Al3 Co3 Si4 (space group No. 229); r²SCAN; slope of ω(P) for the highest-energy phonon 4.6 cm-1/GPa; Grüneisen parameter of the highest-frequency mode 1.76; minimum mode Grüneisen parameter for frequencies at or above 50 cm-1 0.4; bulk modulus B 160 GPa